r2SCAN+rVV10//rev-vdW-DF2 gives cyclo[CH2CH2CH2CH2CH2CH2] adsorbed on Mo/Si-terminated tetragonal MoSi2(110) (remark: the same calculation in rev-vdW-DF2 missed its lab check) a binding energy to the surface (negative if bound) of -0.71 eV and a formation energy with CH4(g) and H2(g) as reference states of 3.63 eV.
HSE06-D3//r2SCAN+rVV10 gives EtSH adsorbed on bare zinc-blende ZnS(110) (molecular adsorption, coverage 0.82 nm⁻²) (remark: the same calculation in r2SCAN+rVV10 missed its lab check) a ΔE_ads (negative means binding) of -1.12 eV.
RPBE//rev-vdW-DF2 predicts that SiH3CH3 on the Si-terminated CoSi2(111) surface with a precoverage of 4.0 Cp per nm² (1.49 nm² surface supercell) (remark: the same calculation in rev-vdW-DF2 missed its lab check on clean surfaces; the layer has a lower arrangement that the search missed) has a binding energy to the surface (negative if bound) of 0.23 eV.
r2SCAN+rVV10//rev-vdW-DF2 gives Al(EtCp)Cl2 adsorbed on Al-terminated NiAl(100) (remark: the same calculation in rev-vdW-DF2 missed its lab check; an adsorbate's ring lies on the surface, and has nearly left its metal) a binding energy to the surface (negative if bound) of -3.52 eV and a formation energy w.r.t. Al(s) + CH4(g) + HCl(g) + H2(g) of 1.92 eV.
RPBE-D3//r2SCAN+rVV10 predicts that the SiH2I2/GaN(10-10) adsorption system with a bare substrate (molecular adsorption, coverage 1.01 nm⁻²) (remark: not checked against measurements; at best metastable, as a reacted form is lower in r2SCAN+rVV10) has a ΔE_ads (negative means binding) of -0.94 eV.
optB88-vdW//rev-vdW-DF2 predicts that Ru(chd)(CO)3 adsorbed on Al-terminated RuAl(100) precovered with 1.2 chd per nm² (1.61 nm² cell, chd: 1,3-cyclohexadiene) (remark: the same calculation in rev-vdW-DF2 missed its lab check on clean surfaces) has a binding energy to the surface (negative if bound) of -1.62 eV and a ΔΔE_ads vs. clean surface (positive = weaker binding) of -0.21 eV.
r2SCAN+rVV10 gives SiH3(NiPr2) adsorbed on the hydroxylated monoclinic HfO2 (001) surface (7.6 bridging OH/nm²) (molecular adsorption, coverage 0.95 nm⁻²) (remark: not checked against measurements) a ΔE_ads (negative means binding) of -1.07 eV.
ωB97M-V//r2SCAN+rVV10 gives GaMe3 adsorbed on Si(111), with one OH on each top Si atom (molecular adsorption, coverage 0.87 nm⁻²) (remark: not checked against measurements; an idealized termination) a ΔE_ads (negative means binding) of -0.73 eV.
RPBE//rev-vdW-DF2 gives tmeda adsorbed on Al-terminated Ni2Al3(10-11) (tmeda: tetramethylethylenediamine) (remark: the same calculation in rev-vdW-DF2 missed its lab check) a binding energy to the surface (negative if bound) of -0.18 eV and a ΔEf (vs. CH4(g), NH3(g), H2(g)) of 6.97 eV.
ωB97M-V//r2SCAN+rVV10 gives BCl3 adsorbed on a fluorinated α-Al2O3(0001) surface bearing 5.1 terminal F/nm² and 5.1 bridging F/nm² (molecular adsorption, coverage 0.73 nm⁻²) (remark: not checked against measurements; at best metastable, as a reacted form is lower in r2SCAN+rVV10) a ΔE_ads (negative means binding) of -0.52 eV.
r2SCAN+rVV10//rev-vdW-DF2 gives Ir(CH2CHCH2)3 on CO/Ir(211) at a precoverage of 7.7 CO/nm² (1.82 nm² surface supercell) (remark: the same calculation in rev-vdW-DF2 missed its lab check on clean surfaces) a binding energy to the surface (negative if bound) of -3.11 eV and a ΔΔE_ads vs. clean surface (positive = weaker binding) of 3.21 eV.
optB88-vdW//rev-vdW-DF2 gives CH3 adsorbed on Ru/Si-terminated CsCl-type RuSi(110) precovered with 6.2 CO per nm² (0.97 nm² cell) (remark: the same calculation in rev-vdW-DF2 missed its lab check on clean surfaces; the surface itself rearranges) a binding energy to the surface (negative if bound) of -2.19 eV and a ΔΔE_ads vs. clean surface (positive = weaker binding) of -0.39 eV.
rev-vdW-DF2//r2SCAN+rVV10 predicts that acetylacetone (enol) adsorbed on fluorinated monoclinic ZrO2(001), with 7.5 bridging F per nm² (molecular adsorption, coverage 0.93 nm⁻²) (remark: not checked against measurements) has a ΔE_ads (negative means binding) of -1.24 eV.
r2SCAN+rVV10//rev-vdW-DF2 gives Si2Cl6 on the Si-terminated IrSi(011) surface (axes b < a < c) with a precoverage of 7.6 Si per nm² (1.57 nm² surface supercell) (remark: the same calculation in rev-vdW-DF2 missed its lab check on clean surfaces) a binding energy to the surface (negative if bound) of -0.61 eV and a ΔΔE_ads vs. clean surface (positive = weaker binding) of 0.05 eV.
r2SCAN+rVV10 gives EtSH adsorbed on GaAs(100)-(2×2), ending in As dimers with one H each (molecular adsorption, coverage 0.78 nm⁻²) (remark: not checked against measurements) a ΔE_ads (negative means binding) of -0.44 eV.
optB88-vdW//rev-vdW-DF2 predicts that RhCl(CO)2 adsorbed on Rh(211) precovered with 3.7 Si per nm² (1.07 nm² cell) (remark: the same calculation in rev-vdW-DF2 missed its lab check on clean surfaces; a bond is so stretched that an adsorbate may be little more than its pieces; a ligand is bound by another atom than usual; an adsorbed state may be short-lived; it may split as it lands) has a binding energy to the surface (negative if bound) of -4.36 eV.
ωB97M-V//r2SCAN+rVV10 predicts that SiHMe3 adsorbed on hydroxylated wurtzite ZnO(10-10), with 3.0 terminal OH, 3.0 bridging OH and 3.0 H2O per nm² (molecular adsorption, coverage 0.75 nm⁻²) (remark: not checked against measurements) has a ΔE_ads (negative means binding) of -0.53 eV.
r2SCAN+rVV10//rev-vdW-DF2 gives Ti(CH3)2Cp2 adsorbed on Si-terminated C54-TiSi2(111) precovered with 5.5 I per nm² (1.82 nm² surface supercell) (remark: the same calculation in rev-vdW-DF2 missed its lab check on clean surfaces; the surface itself rearranges) a binding energy to the surface (negative if bound) of -0.63 eV and a ΔΔE_ads vs. clean surface (positive = weaker binding) of 0.07 eV.
r2SCAN+rVV10//rev-vdW-DF2 predicts that Mo(CH2CHCH2)4 adsorbed on Mo(110) with an H precoverage of 11.4 nm⁻² (1.75 nm² surface supercell) (remark: the same calculation in rev-vdW-DF2 missed its lab check on clean surfaces) has a binding energy to the surface (negative if bound) of -2.05 eV and a ΔΔE_ads vs. clean surface (positive = weaker binding) of 0.89 eV.
ωB97M-V//r2SCAN+rVV10 gives trisilylamine adsorbed on Ge(100)-(2×1), with one Cl on each dimer atom (coverage 0.78 per nm², intact) (remark: not checked against measurements; at best metastable, as a reacted form is lower in r2SCAN+rVV10) a ΔE_ads (negative means binding) of -0.45 eV.
optB88-vdW//rev-vdW-DF2 predicts that adsorbed atomic I on Si-terminated Mo5Si3(110) (remark: the same calculation in rev-vdW-DF2 missed its lab check) has a binding energy to the surface (negative if bound) of -3.08 eV and a formation energy with HI(g) and H2(g) as reference states of -2.00 eV.
optB88-vdW//rev-vdW-DF2 gives the AlI adsorbate on the RhAl(110) slab with mixed Al–Rh termination and a pre-existing F adlayer of 13.8 atoms/nm² (1.01 nm² surface supercell) (remark: the same calculation in rev-vdW-DF2 missed its lab check on clean surfaces; the surface itself rearranges; the layer rearranges into a lower form than its reference; an adsorbed state may be short-lived; may include a further rebuilding of the surface; the layer is metastable) a binding energy to the surface (negative if bound) of -4.03 eV and a ΔΔE_ads vs. clean surface (positive = weaker binding) of -0.99 eV.
rev-vdW-DF2 predicts that chd adsorbed on Ru(0001) precovered with 3.1 Me-amd per nm² (1.59 nm² cell, Me-amd: N,N'-dimethylacetamidinate, chd: 1,3-cyclohexadiene) (remark: this method missed its lab check on clean surfaces) has a binding energy to the surface (negative if bound) of -0.43 eV.
r2SCAN+rVV10//rev-vdW-DF2 predicts that SiH4 adsorbed on Si-terminated NiSi2(111) precovered with 7.8 Cl per nm² (1.15 nm² cell) (remark: the same calculation in rev-vdW-DF2 missed its lab check on clean surfaces) has a binding energy to the surface (negative if bound) of -0.15 eV and a ΔΔE_ads vs. clean surface (positive = weaker binding) of 0.06 eV.
ωB97M-V//r2SCAN+rVV10 gives Pt(MeCp)Me3 adsorbed on chlorinated rutile TiO2(110), with 2.6 terminal Cl and 2.6 bridging Cl per nm² (molecular adsorption, coverage 0.87 nm⁻²) (remark: not checked against measurements; depends on the slab's thickness) a ΔE_ads (negative means binding) of -1.06 eV.
r2SCAN+rVV10//rev-vdW-DF2 gives the HCl adsorbate on the IrAl(110) slab with mixed Al–Ir termination and a pre-existing Cl adlayer of 7.8 atoms/nm² (1.02 nm² surface supercell) (remark: the same calculation in rev-vdW-DF2 missed its lab check on clean surfaces) a binding energy to the surface (negative if bound) of -0.17 eV and a ΔΔE_ads vs. clean surface (positive = weaker binding) of 0.11 eV.
RPBE-D3//r2SCAN+rVV10 predicts that ZrCl4 adsorbed on graphite(0001) (coverage 0.77 per nm², intact) (remark: not checked against measurements) has a ΔE_ads (negative means binding) of -0.45 eV.
r2SCAN+rVV10 predicts that acetylacetone (enol) adsorbed on AlN(0001), with OH on three in four of the top Al atoms and H2O on the rest (molecular adsorption, coverage 1.00 nm⁻²) (remark: not checked against measurements; the slab has an unscreened polarization field; the surface is metastable, as it has a lower form) has a ΔE_ads (negative means binding) of -0.68 eV.
rev-vdW-DF2//r2SCAN+rVV10 predicts that SiMe3(NMe2) adsorbed on α-quartz SiO2(0001) with 9.7 F per nm² (molecular adsorption, coverage 0.70 nm⁻²) (remark: not checked against measurements) has a ΔE_ads (negative means binding) of -0.30 eV.
RPBE//rev-vdW-DF2 predicts that CH3CH2CH3(ads) on Pt(111) (remark: the same calculation in rev-vdW-DF2 missed its lab check) has a binding energy to the surface (negative if bound) of 0.27 eV and a formation energy with CH4(g) and H2(g) as reference states of 1.88 eV.
optB88-vdW//rev-vdW-DF2 predicts that atomic I on Al–Sc-terminated Al3Sc(111) in the presence of 6.0 preadsorbed I per nm² (1.16 nm² surface supercell) (remark: the same calculation in rev-vdW-DF2 missed its lab check on clean surfaces) has a binding energy to the surface (negative if bound) of -2.21 eV and a ΔΔE_ads vs. clean surface (positive = weaker binding) of 0.85 eV.
HSE06-D3//r2SCAN+rVV10 predicts that the H2/In0.5Ga0.5As(110) adsorption system with a bare substrate (molecular adsorption, coverage 0.69 nm⁻²) (remark: the same calculation in r2SCAN+rVV10 missed its lab check; the alloy is an ordered stand-in) has a ΔE_ads (negative means binding) of -0.12 eV.